{"compound": "ordered Sn0.75Si0.25C", "space_group": "P-43m", "method": "DFT-LDA", "mass per unit volume [g/cm^3]": 6.374, "average nearest-neighbor distance [Å]": 2.007, "lattice constant a [Å]": 4.829, "mean Si–neighbor distance (4 nearest neighbors) [Å]": 1.919, "mean Sn–neighbor distance (4 nearest neighbors) [Å]": 2.155}
{"compound": "YAl2GaN4", "space_group": "P2/m", "method": "DFT-LDA", "orientationally averaged effective hole mass (harmonic average) [mₑ]": 0.414}
{"compound": "(11-20) Sr2PH surface", "space_group": "P3m1", "system": "6.6 Å slab", "method": "GGA-PBEsol", "surface energy σ [J m⁻²]": 0.6}
{"compound": "Sc3AlO6", "space_group": "R3", "method": "GGA-PBE", "formation energy per atom [eV/atom]": -3.3}